First-principles data

Within r2SCANh, ZnCN2 in I-42d, #122 (at 6 GPa) is found to have a theoretical minimum direct energy gap of 5.037 eV.
Within DD-RSH-CAM, GaNbO4 in F-43m, #216 is found to have a theoretical minimum direct energy gap of 9.436 eV.